Simulation summary

Within r2SCAN+rVV10, SnP2H8Br6 [#225] is found to have a mean electron mass of 0.39 m_e.

CdNaFrS2 [#119] was studied in r2SCAN+rVV10, where its mean electron mass equals 0.24 m_e.

Within r2SCAN+rVV10, Ga5AgTe8 [#111] is found to have a mean electron mass of 0.25 m_e.

Within r2SCAN+U+rVV10, FeTlKBr5 [#15] is found to have a mean electron mass of 27.00 m_e.